Cd3SnS2Se2 (Cmmm) | HSE06 | density of states within about 0.2 eV of the Fermi level 0.088 states/eV per atom
gamma-MoC (P-6m2), -2% biaxial strain in the (0001) plane | WC+SOC | density of states within about 0.2 eV of the Fermi level 0.212 states/eV per atom | mean Fermi velocity 5.503 10⁵ m/s
Nb3Au2 (I4/mmm), +3% uniaxial strain along [100] | PBEsol | density of states within about 0.2 eV of the Fermi level 0.667 states/eV per atom | energy relative to the unstrained cell 5.903 meV/atom | uniaxial stress, positive in tension 3.578 GPa
Ir2Au (I4/mmm) | OFR2 | density of states within about 0.2 eV of the Fermi level 1.068 states/eV per atom | mean Fermi velocity 3.766 10⁵ m/s
Zr4Ag (I4/mmm) | PBEsol | density of states within about 0.2 eV of the Fermi level 0.856 states/eV per atom | Drude plasma energy (mean over directions) 3.395 eV | Drude plasma energy (in the basal plane) 3.549 eV | Drude plasma energy (along c) 3.062 eV | resistivity times mean free path, ρλ (mean over directions) 16.33 10⁻¹⁶ Ω m² | resistivity times mean free path, ρλ (in the basal plane) 14.41 10⁻¹⁶ Ω m²
Zr2CoIr3In2 (C222), +3% biaxial strain in the (010) plane | r2SCAN+rVV10 | density of states within about 0.2 eV of the Fermi level 0.266 states/eV per atom | spin polarisation near the Fermi level 52.25 % | largest spin moment on one atom 1.570 μB | energy relative to the unstrained cell -35.07 meV/atom | mean in-plane stress, positive in tension 0.312 GPa
Hf2Ge (I4/mcm) | HISS+SOC | density of states within about 0.2 eV of the Fermi level 0.319 states/eV per atom
LaCu2SiAs (I4mm) | LDA | density of states within about 0.2 eV of the Fermi level 0.333 states/eV per atom
ZrPt2Se3Te3 (P3m1) | rev-vdW-DF2 | density of states within about 0.2 eV of the Fermi level 0.252 states/eV per atom
Ag7Sn (Fm-3m) | LDA | density of states within about 0.2 eV of the Fermi level 0.244 states/eV per atom
Ti3VC2N2 (Cmmm) | HSE06 | density of states within about 0.2 eV of the Fermi level 0.363 states/eV per atom
Ag4CaSb2 (R-3m) | TM | density of states within about 0.2 eV of the Fermi level 0.166 states/eV per atom
MgPt2In (P4/mmm) | LDA | density of states within about 0.2 eV of the Fermi level 0.249 states/eV per atom
ScHfN (P-6m2) | LDA | density of states within about 0.2 eV of the Fermi level 0.366 states/eV per atom
LaZn (Imma) | r²SCAN | density of states within about 0.2 eV of the Fermi level 0.820 states/eV per atom | mean Fermi velocity 4.002 10⁵ m/s | Drude plasma energy (mean over directions) 4.266 eV | resistivity times mean free path, ρλ (mean over directions) 14.34 10⁻¹⁶ Ω m²
Sc4PSe3 (Pm-3m), +2% biaxial strain in the (111) plane | TM (remark: doubtful) | density of states within about 0.2 eV of the Fermi level 0.480 states/eV per atom